First-principles data

We ran PBE on Li2Fe3TeO8 (No. 186) and found that its net magnetization is 0.94 μB/atom. We ran PBEsol on NaVO2S (No. 123) (remark: doubtful) and found that its average DOS within approximately ±0.2 eV of the Fermi level is 0.109 states/eV per atom. We ran LDA on P-AuBr (+2% uniaxial strain along [100]) and found that its ΔE vs. the undeformed cell is -0.489 meV/atom and its uniaxial tensile stress (negative in compression) is -0.258 GPa. When TiIrPd2Si4 (Pm) (-1% biaxial strain in the (001) plane) is calculated with PBEsol, the volume per atom is 14.0 A^3/atom. We ran WC on GaAl3PAs3 (Cm) (-0.8% uniaxial strain along [010]) and found that its calculated band gap is 1.26 eV. When CuZr (No. 8) (+2.4% uniaxial strain along [100], other dimensions held) is calculated with PBEsol, the mean nearest-neighbor separation is 2.624 angstrom, the d_min(Zr–first shell) is 2.694 angstrom and the distance from Zr to its farthest first-shell neighbor is 3.356 angstrom. When IrRhCu6 (No. 187) (at 12 GPa) is calculated with LDA, the average DOS within approximately ±0.2 eV of the Fermi level is 0.862 states/eV per atom. We ran r2SCAN on CuCdGa4Bi4 (No. 21) (at 4.5 GPa) and found that its average DOS within approximately ±0.2 eV of the Fermi level is 0.390 states/eV per atom. We ran PBEsol on Mg2SnGeO6 (No. 146) (-1.6% uniaxial strain along [1-100]) and found that its cell parameter a is 5.077 angstrom, its cell parameter along the c axis is 13.90 angstrom, its density is 5.335 g/cc, its mean nearest-neighbor separation is 1.951 angstrom, its d_min(Ge–first shell) is 1.870 angstrom and its distance from Ge to its farthest first-shell neighbor is 1.986 angstrom. When SrBaRhO4 (No. 107) (+2.4% biaxial strain in the (001) plane) is calculated with revPBE (remark: doubtful), the net magnetization is 0.11 μB/atom. We ran PBE on PbFCl-type ZrOS (-1% biaxial strain in the (001) plane) (remark: doubtful) and found that its static ε_r is 22.3. We ran LDA on Fe5Co3 (Im-3m) (remark: doubtful: it includes the strain energy of another functional's geometry) and found that its formation energy from the elements is 0.01 eV atom⁻¹.